Simulation summary

## Ni3CuAl4 in Im-3m, Cd dopant on an Al site (Cd(Al)), substitution level 1/16
r2SCAN results
remark: doubtful
substitution energy E_sub: 1.65 eV

## BaSr3Ta4Ir4 in I4mm
PBEsol results
formation energy from the elements: -0.28 eV atom⁻¹

## stannite-type Cu2CdGeTe4, Au dopant on a Cu site (Au(Cu)), x_Au = 6.25%
r2SCAN results
a: 6.194 angstrom
length of lattice vector c: 12.02 angstrom
average of the 4 shortest interatomic distances from the doping site: 2.715 angstrom
atomic volume change ΔΩ/Ω0: 0.614 %

## GeSi6C in Pmm2, neutral vacancy on the C sublattice (V(C)), 32-atom host supercell
EV93 results
electronic density of states near the Fermi level (within about 0.4 eV): 0.161 states/eV per atom

## TiIrAu in C2/m, (100) facet, 13.1 Å thick
PBEsol results
electronic density of states near the Fermi level (within about 0.2 eV): 0.821 states/eV per atom

## VPd2Au2 in I4/mmm, (110) facet, 3.9 Å thick
r2SCAN results
theoretical VBM–CBM gap: 0.00 eV

## Pt3NiO8, neutral vacancy on the Pt sublattice (V(Pt)) in a sheet, 36-atom host supercell
BEEF-vdW results
ionization potential: 7.55 eV

## Sc2Ga2Al in P4/mbm, neutral vacancy on the Al sublattice (V(Al)), 30-atom host supercell
LDA results
electronic density of states near the Fermi level (within about 0.4 eV): 0.549 states/eV per atom

## IrNiSi in P4/nmm, neutral Si antisite on the Ni site (Si(Ni)), 24-atom host supercell
PBEsol+DMFT results
largest paramagnetic-state d-shell local moment at long times: 0.110 μ_B
maximum instantaneous local moment of a d shell: 0.969 μ_B

## Sc3Ru2Ir in P4/mmm, neutral Ru antisite on the Sc site (Ru(Sc)) (next to 4 Ir and 4 Ru), supercell size: 24 atoms, reference: pure elements
PBEsol results
remark: doubtful
formation enthalpy: 2.21 eV

## GaAl2PAs2 in Immm, (100) facet, 5.4 Å thick
vdW-DF3-opt2 results
remark: doubtful: it includes the strain energy of another functional's geometry
surface energy per unit area: 1.01 J/m2

## Ti2Si2MoC5 in P3m1, Hf substituting for Ti (site 1 of 2), 1 in 8
WC results
remark: doubtful: it includes the strain energy of another functional's geometry
substitution energy E_sub: 0.03 eV

## HfPd3Ga2 in P-3m1
r2SCAN results
a: 4.437 angstrom
length of lattice vector c: 11.06 angstrom

## La3P2S in P-3m1, (11-20) facet, 4.2 Å thick
HSE06 results
remark: doubtful: it includes the strain energy of another functional's geometry
surface energy per unit area: 1.05 J/m2

## In4PAs2Sb in P-42m, neutral Sb antisite on the P site (Sb(P)), 32-atom host supercell
PBEsol results
theoretical E_LUMO − E_HOMO: 0.000 eV

## TiMo in Pmmn, (010) facet, 14.1 Å thick
EAM (force field) results
surface energy per unit area: 1.95 J/m2

## Cu5Pd3Sn3 in Cm
r²SCAN+rVV10 results
electronic density of states near the Fermi level (within about 0.4 eV): 0.293 states/eV per atom

## Ba3Ta2TiO9 in P-3m1, neutral vacancy on the Ta sublattice (V(Ta)), 45-atom host supercell
r²SCAN+SOC results
electronic density of states near the Fermi level (within about 0.4 eV): 0.148 states/eV per atom

## Y2AuAg3 in P4mm
PBEsol results
electronic density of states near the Fermi level (within about 0.4 eV): 0.364 states/eV per atom

## SrMg2Rh in R3m, (11-20) facet, 4.6 Å thick
HISS results
remark: doubtful: it includes the strain energy of another functional's geometry
surface energy per unit area: 0.54 J/m2

## CaYAsS in R3m
HSE06 results
remark: doubtful
CBM effective mass: 0.29 m0

## ZrSnSe4 in Pmn2_1, Ti dopant on a Zr site (Ti(Zr)), substitution level 1/4
HSE06+D3(BJ) results
theoretical E_LUMO − E_HOMO: 0.102 eV

## 6H-Ba4Ta2O9 in P6_3/m, Ca dopant on a Ta site (Ca(Ta)), substitution level 1/4
MVS results
total magnetization of the cell: 3.016 μ_B
maximum spin magnetic moment on a single atom: 0.809 μ_B

## CoAgAl2 in P-3m1, (10-10) surface, 9.8 Å film
HSE06 results
electronic density of states near the Fermi level (within about 0.2 eV): 0.229 states/eV per atom
electron spin polarization in an energy window around EF: -14.10 %
maximum spin magnetic moment on a single atom: 1.828 μ_B

## SrBi2Al2O7 in R32, Sn dopant on a Bi site (Sn(Bi)), substitution level 1/8
optB88-vdW results
remark: doubtful: it includes the strain energy of another functional's geometry
substitution energy E_sub: 0.16 eV

## V2TiMoS8 in Pmm2, P dopant on a S site (P(S)) (next to 2 Mo and 1 V), x_P = 6.25%
M06-SX results
remark: doubtful
total magnetization of the cell: 1.029 μ_B
maximum spin magnetic moment on a single atom: 1.159 μ_B

## Sc3As2Se in Immm, (010) facet, 10.8 Å thick
HSE06 results
theoretical VBM–CBM gap: 0.00 eV

## Y3SbO7 in Cmcm, Bi dopant on a Sb site (Bi(Sb)), substitution level 1/4
r2SCAN results
remark: doubtful
substitution energy E_sub: 2.90 eV

## AlB4P3As2 in R3m, O dopant on a P site (O(P)) (site 1 of 3), substitution level 1/12
r2SCAN results
substitution energy E_sub: -0.23 eV

## monoclinic BaBiO3 in C2/m
MACE-MPA-0 (machine-learned potential) results
formation energy from the elements: -1.98 eV atom⁻¹

## Li2CaY3S6 in C2/m
HSE06 results
theoretical VBM–CBM gap: 0.00 eV

## Na3VO3S in R3c, N dopant on a S site (N(S)), substitution level 1/4
r2SCAN results
remark: doubtful: two programs disagree under PBEsol
maximum spin magnetic moment on a single atom: 0.569 μ_B